DFT results

According to HSE06, a defect pair of interstitial hydrogen and hafnium-site aluminum in ordered Hf₀.₅Zr₀.₅O₂ in Pc (polar orthorhombic phase, Hf and Zr in alternate (001) planes, charge +1, spin 1/2, about C1 symmetry, nucleus: Hf with 7 O at 2.08 to 2.22 Å, 2.13 Å from the atom with the most spin) (remark: a lower, rearranged state exists) has a Voronoi spin population of the atom of -0.014 electrons, a local s-channel spin population (PAW-sphere projection) of -0.001 electrons, a net p-electron spin within the atom's projector augmented-wave sphere of -0.001 electrons and a d-orbital spin population in the atom's PAW sphere of -0.014 electrons.
At the HSE06 level, Cu on Ge's site in diamond-cubic Ge in Fd-3m (at the measured lattice, charge -2, spin 1/2, about Cs symmetry, nucleus: Ge with 1 Cu at 2.35 Å and 3 Ge at 2.44 to 2.46 Å, with the most spin) (remark: probably depends on the cell's size; sensitive to the k-mesh) shows a Voronoi spin population of the atom of 0.183 electrons, a local s-channel spin population (PAW-sphere projection) of 0.026 electrons and a net p-electron spin within the atom's projector augmented-wave sphere of 0.095 electrons.
At the DD-PBE0 on HSE06 geometries level, a vacancy of O next to interstitial H in hexagonal La2O3 in P-3m1 (charge -3, spin 1, on the O site with 4 La at a mean 2.39 Å, about C3v symmetry, nucleus: La with 7 O at 2.36 to 2.87 Å and 1 H at 2.38 Å, 3.76 Å from the atom with the most spin) (remark: not fully relaxed) shows a Voronoi spin population of the atom of 0.001 electrons.
According to r²SCAN on HSE06 geometries, a defect pair of oxygen-site sulfur and hafnium-site niobium in monoclinic hafnium oxide (charge -1, spin 1, on the O site with 3 Hf at a mean 2.08 Å, about C1 symmetry, nucleus: Hf with 6 O at 2.04 to 2.34 Å and 1 S at 2.37 Å, 4.41 Å from the atom with the most spin) has a Voronoi spin population of the atom of 0.024 electrons.
At the PBEsol on HSE06 geometries level, tin-site scandium in rutile tin dioxide (charge +1, spin 1, about C2v symmetry, nucleus: Sn with 6 O at 2.04 to 2.07 Å, 4.73 Å from the atom with the most spin, mean of 2 alike) (remark: not a gapped ground state in this method) shows a Voronoi spin population of the atom of -0.001 electrons.
At the HSE06 level, cadmium on a lattice site in carbon in Fd3̄m (charge +1, spin 3/2, about Td symmetry, nucleus: Cd with 12 C at 1.92 to 2.58 Å, part of the defect, 1.92 Å from the atom with the most spin) shows a Voronoi spin population of the atom of 0.301 electrons, a local s-channel spin population (PAW-sphere projection) of -0.037 electrons, a net p-electron spin within the atom's projector augmented-wave sphere of 0.409 electrons, a d-orbital spin population in the atom's PAW sphere of 0.170 electrons and a N_f↑ − N_f↓ in the atom's PAW sphere of 0.026 electrons.
According to r²SCAN on HSE06 geometries, a defect pair of aluminum-site yttrium and aluminum-site titanium in wurtzite aluminum nitride in P6₃mc (charge 0, spin 1/2, about Cs symmetry, nucleus: Ti with 4 N at 1.96 to 2.05 Å, part of the defect and with the most spin) has a Voronoi spin population of the atom of 0.787 electrons.
At the PBEsol on HSE06 geometries level, Au on Si's site next to Bi on Si's site in diamond cubic Si in Fd-3m (charge -1, spin 1/2, about C1 symmetry, nucleus: Si with 4 Si at 2.36 to 2.37 Å, 5.93 Å from the atom with the most spin) shows a Voronoi spin population of the atom of 0.036 electrons.
At the DD-PBE0 on HSE06 geometries level, a defect pair of zirconium-site hafnium and oxygen-site chlorine in monoclinic zirconia (charge 0, spin 1/2, on the O site with 3 Zr at a mean 2.09 Å, about C1 symmetry, nucleus: Zr with 7 O at 2.06 to 2.30 Å, 3.3 Å from the atom with the most spin) shows a Voronoi spin population of the atom of 0.021 electrons.
At the PBEsol on HSE06 geometries level, germanium-site iridium in rutile germanium dioxide in P4₂/mnm (charge +1, spin 1, about D2h symmetry, nucleus: Ir with 6 O at 1.92 to 1.93 Å, part of the defect and with the most spin) shows a Voronoi spin population of the atom of 0.990 electrons.
At the DD-PBE0 on HSE06 geometries level, interstitial rhodium in wurtzite gallium nitride in P6₃mc (charge 0, spin 1/2, about C1 symmetry, nucleus: Rh with 3 N at 1.92 to 2.29 Å and 5 Ga at 2.21 to 2.62 Å, part of the defect and with the most spin) shows a Voronoi spin population of the atom of 0.583 electrons.
According to DD-PBE0 on HSE06 geometries, a defect pair of silicon-site vanadium and silicon-site phosphorus in 4H-silicon carbide (4H polytype, charge +1, spin 1/2, on the quasi-cubic site of Si and the quasi-cubic site of Si, about C1 symmetry, nucleus: Si with 4 C at 1.87 to 1.89 Å, 3.15 Å from the atom with the most spin) has a Voronoi spin population of the atom of 0.010 electrons.
According to PBEsol on HSE06 geometries, a defect pair of silicon-site phosphorus and silicon-site aluminum in zirconium silicate in I4₁/amd (charge +1, spin 1/2, about Cs symmetry, nucleus: Si with 4 O at 1.62 to 1.63 Å, 3.54 Å from the atom with the most spin, mean of 2 alike) has a Voronoi spin population of the atom of -0.001 electrons.
At the PBEsol on HSE06 geometries level, Te on P's site next to a vacancy of Ga in zinc-blende GaP in F-43m (charge +1, spin 3/2, about C3v symmetry, nucleus: Ga with 4 P at 2.35 to 2.37 Å, 2.36 Å from the atom with the most spin, mean of 3 alike) (remark: the ground state is unsure; not a gapped ground state in this method) shows a Voronoi spin population of the atom of 0.019 electrons.
According to HSE06, silicon-site chromium in disilicon dinitride oxide in Cmc2₁ (charge 0, spin 1, about C1 symmetry, nucleus: Si with 1 O at 1.62 Å and 3 N at 1.71 to 1.73 Å, 2.98 Å from the atom with the most spin, mean of 3 alike) has a Voronoi spin population of the atom of 0.007 electrons, a local s-channel spin population (PAW-sphere projection) of 0.002 electrons, a net p-electron spin within the atom's projector augmented-wave sphere of 0.004 electrons and a d-orbital spin population in the atom's PAW sphere of 0.001 electrons.
According to HSE06, Mn on Ga's site in InGaZnO4 in P2/m (Ga and Zn ordered in rows, charge -1, spin 5/2, about Cs symmetry, nucleus: Ga with 5 O at 1.84 to 2.22 Å, 3.33 Å from the atom with the most spin, mean of 2 alike) has a Voronoi spin population of the atom of 0.005 electrons, a local s-channel spin population (PAW-sphere projection) of 0.002 electrons, a net p-electron spin within the atom's projector augmented-wave sphere of 0.002 electrons and a d-orbital spin population in the atom's PAW sphere of 0.001 electrons.